1. hydroxyl-terminated wurtzite ZnO(0001) with bridging OH at a surface density of 5.6 nm⁻², In atom (bonded to 2 O of the surface) of the adsorbed product of the step O-H* + InCp → O-In* + CpH, at a coverage of 0.92/nm²: r2SCAN ΔSCF on r2SCAN+rVV10 geometries (remark: its lab check passed, but had no case like this; the slab has an unscreened polarization field; the slab's own field lowers the top's lines by roughly 0.2 eV against the substrate's; its calibration, in a metal, may not carry over; the product may have lower forms) BE(In 3d5/2) relative to E_vac of the surface prior to adsorption (single-line experimental calibration) 447.73 eV
2. clean (010)-oriented NiSi surface (Pnma convention, b shorter than a and c), In atom (bonded to Cl, and to Si of the surface) of intact adsorbed InCl3, at a coverage of 0.89/nm²: PBEsol ΔSCF on r2SCAN+rVV10 geometries (remark: its lab check passed, but had no case like this; the thin slab distorts; the surface is metastable, as it has a lower form; partly dissociated, with a bond stretched by over 18%; its calibration, in a metal, may not carry over; at best metastable, as a reacted form is lower) In 3d5/2 binding energy (referenced to the Fermi level, calibrated to one measured line) 444.34 eV
3. fluorinated bixbyite In2O3(111), with 3.4 bridging F per nm², surface In atom (bonded to 5 O, and to O of the adsorbate; 1.6 Å below the adsorbate-free surface's top heavy atom) beside reacted acetylacetone (enol) (split into C5H7O2 (on In) and H (on O)), coverage 0.56 per nm²: r2SCAN ΔSCF on r2SCAN+rVV10 geometries (remark: its lab check passed, but had no case like this; its calibration, in a metal, may not carry over; other products may be lower) BE(In 3d5/2) relative to E_vac of the surface prior to adsorption (single-line experimental calibration) 449.98 eV
4. pristine copper (111) substrate, In atom (bonded to 3 Cu of the surface) of reacted InI3 (split into In (on Cu) and 3 × I (on Cu)), at a coverage of 1.14/nm²: PBEsol ΔSCF on r2SCAN+rVV10 geometries (remark: its lab check passed, but had no case like this; its calibration, in a metal, may not carry over; other products may be lower) In 3d5/2 binding energy (referenced to the Fermi level, calibrated to one measured line) 444.13 eV